First-principles data

Crystal  Symmetry  Functional  Result
Li₂EuGeS₄  No. 121  DFT (r2SCAN)  1/α at 30.4 nm (TDDFT) 67.0 nm; 1/α at 58.4 nm (TDDFT) 20.7 nm; reflectance at a wavelength of 30.4 nm from time-dependent density functional theory 0.29 %; reflectance at a wavelength of 58.4 nm from time-dependent density functional theory 4.6 %; absorption length ratio L_abs(30.4 nm)/L_abs(58.4 nm) 3.2
Re3BeAlSi4  Cm  DFT (LDA)  1/α at 30.4 nm (TDDFT) 70.2 nm; 1/α at 58.4 nm (TDDFT) 11.4 nm; reflectance at a wavelength of 30.4 nm from time-dependent density functional theory 0.34 %; reflectance at a wavelength of 58.4 nm from time-dependent density functional theory 42.9 %
rubidium aluminium tungstate  No. 164  DFT (r2SCAN)  1/α at 30.4 nm (TDDFT) 26.4 nm; 1/α at 58.4 nm (TDDFT) 8.6 nm; reflectance at a wavelength of 30.4 nm from time-dependent density functional theory 0.47 %; reflectance at a wavelength of 58.4 nm from time-dependent density functional theory 7.3 %
UIr₂B₂C  No. 139  DFT (LDA)  1/α at 30.4 nm (TDDFT) 16.1 nm; 1/α at 58.4 nm (TDDFT) 5.9 nm; reflectance at a wavelength of 30.4 nm from time-dependent density functional theory 2.32 %; reflectance at a wavelength of 58.4 nm from time-dependent density functional theory 19.5 %
ScTa4C5  I4/m  DFT (LDA)  1/α at 30.4 nm (TDDFT) 5.9 nm; 1/α at 58.4 nm (TDDFT) 6.8 nm; reflectance at a wavelength of 30.4 nm from time-dependent density functional theory 4.06 %; reflectance at a wavelength of 58.4 nm from time-dependent density functional theory 33.2 %
KSCl5  C2  DFT (LDA)  1/α at 30.4 nm (TDDFT) 137.1 nm; 1/α at 58.4 nm (TDDFT) 10.1 nm; reflectance at a wavelength of 30.4 nm from time-dependent density functional theory 0.44 %; reflectance at a wavelength of 58.4 nm from time-dependent density functional theory 7.6 %; absorption length ratio L_abs(30.4 nm)/L_abs(58.4 nm) 13.5
CaBe2Ge2-type GdIr₂Si₂  -  DFT (LDA)  1/α at 30.4 nm (TDDFT) 17.7 nm; 1/α at 58.4 nm (TDDFT) 10.0 nm; reflectance at a wavelength of 30.4 nm from time-dependent density functional theory 1.39 %; reflectance at a wavelength of 58.4 nm from time-dependent density functional theory 11.9 %
MoTc2C  R-3m  DFT (LDA)  1/α at 30.4 nm (TDDFT) 10.8 nm; 1/α at 58.4 nm (TDDFT) 5.2 nm; reflectance at a wavelength of 30.4 nm from time-dependent density functional theory 1.23 %; reflectance at a wavelength of 58.4 nm from time-dependent density functional theory 31.3 %
WC-type molybdenum mononitride  No. 187  DFT (LDA)  1/α at 30.4 nm (TDDFT) 6.9 nm; 1/α at 58.4 nm (TDDFT) 5.0 nm; reflectance at a wavelength of 30.4 nm from time-dependent density functional theory 2.91 %; reflectance at a wavelength of 58.4 nm from time-dependent density functional theory 25.5 %
MgBe₂B₂C  No. 139  DFT (LDA)  1/α at 30.4 nm (TDDFT) 71.5 nm; 1/α at 58.4 nm (TDDFT) 16.4 nm; reflectance at a wavelength of 30.4 nm from time-dependent density functional theory 0.37 %; reflectance at a wavelength of 58.4 nm from time-dependent density functional theory 13.5 %
rhombohedral perovskite BiAlO₃  -  DFT (r2SCAN)  1/α at 30.4 nm (TDDFT) 16.0 nm; 1/α at 58.4 nm (TDDFT) 8.6 nm; reflectance at a wavelength of 30.4 nm from time-dependent density functional theory 0.73 %; reflectance at a wavelength of 58.4 nm from time-dependent density functional theory 15.6 %
LiAlS2  I-42d  DFT (LDA)  1/α at 30.4 nm (TDDFT) 421.0 nm; 1/α at 58.4 nm (TDDFT) 26.6 nm; reflectance at a wavelength of 30.4 nm from time-dependent density functional theory 0.15 %; reflectance at a wavelength of 58.4 nm from time-dependent density functional theory 5.8 %; absorption length ratio L_abs(30.4 nm)/L_abs(58.4 nm) 15.8
Rb₂TlAgCl₆  No. 225  DFT (LDA)  1/α at 30.4 nm (TDDFT) 37.8 nm; 1/α at 58.4 nm (TDDFT) 11.0 nm; reflectance at a wavelength of 30.4 nm from time-dependent density functional theory 0.41 %; reflectance at a wavelength of 58.4 nm from time-dependent density functional theory 7.1 %; absorption length ratio L_abs(30.4 nm)/L_abs(58.4 nm) 3.4
AlSiS₄  No. 12  DFT (LDA)  1/α at 30.4 nm (TDDFT) 327.5 nm; 1/α at 58.4 nm (TDDFT) 19.2 nm; reflectance at a wavelength of 30.4 nm from time-dependent density functional theory 0.23 %; reflectance at a wavelength of 58.4 nm from time-dependent density functional theory 9.6 %; absorption length ratio L_abs(30.4 nm)/L_abs(58.4 nm) 17.1
Gd₂Re₂B₂C  No. 12  DFT (LDA)  1/α at 30.4 nm (TDDFT) 22.0 nm; 1/α at 58.4 nm (TDDFT) 9.8 nm; reflectance at a wavelength of 30.4 nm from time-dependent density functional theory 0.87 %; reflectance at a wavelength of 58.4 nm from time-dependent density functional theory 7.2 %
LiAlP₂S₆  No. 146  DFT (LDA)  1/α at 30.4 nm (TDDFT) 304.1 nm; 1/α at 58.4 nm (TDDFT) 17.9 nm; reflectance at a wavelength of 30.4 nm from time-dependent density functional theory 0.27 %; reflectance at a wavelength of 58.4 nm from time-dependent density functional theory 11.8 %; absorption length ratio L_abs(30.4 nm)/L_abs(58.4 nm) 17.0